DFT results

| crystal | space group | system | functional | result |
|---|---|---|---|---|
| PbGeAs2 | I-42d, tetragonal | 4 GPa | r2SCAN | relative volume variation -8.785 % |
| YPt2Si | P63/mmc, hexagonal | - | PBEsol | electronic density of states near the Fermi level (within about 0.2 eV) 0.416 states/eV per atom |